DFT results

Formula & Symmetry & Method & Average volume per atom [Å³/atom] \\
\hline
Ca3BN2Br3 & R32 & PET-MAD-S 1.6 (machine-learned potential) & 24.9 \\
AlCu$_2$InO$_4$ & P-6m2 & GGA-PBEsol & 11.8 \\